Calculated properties

At the r²SCAN level, a carbon dopant on an oxygen site (C_O) in c-In₂O₃ (charge +4, atom: In with 4 O at 2.06 to 2.18 Å and 1 C at 2.28 Å, 2.3 Å from the defect) (remark: metastable, as the same atoms form a lower defect) shows an In Bader charge q (ground state) of 1.81 e and an In Bader charge variation ΔQ with respect to the perfect lattice of -0.13 e.